Computed values

With r²SCAN, we obtain for Ni solute at the Σ9(114)[1-10] STGB in fcc Cu (substituting for Cu 3.6 Å from the boundary plane, one solute atom per 1.08 nm²) (remark: this method missed its lab check) a segregation energy from substitutional solution in bulk copper (negative when the solute is bound) of 0.03 eV.